First-principles data

RPBE on rescaled r²SCAN geometries predicts that one N atom captured by the Al monovacancy in AlV$_{2}$C (P6$_{3}$/mmc) (N coordination: 2 Al + 2 V) (remark: not checked against measurements) has an interstitial N–vacancy binding energy without zero-point correction (positive = attractive) of 0.26 eV and an E$_{b}$(N–vacancy) for interstitial N (positive = bound, incl. r²SCAN ZPE) of 0.28 eV.
DFT-r2SCAN predicts that N trapped at a vacancy of O in RuO2 (P42/mnm) (N next to 3 Ru) (remark: not checked against measurements; run without spin, though r2SCAN would give the crystal moments) has an interstitial N–vacancy binding energy without zero-point correction (positive = attractive) of 5.44 eV and an E$_{b}$ of interstitial N to the vacancy (with ZPE, E$_{b}$ > 0 for attraction) of 5.45 eV.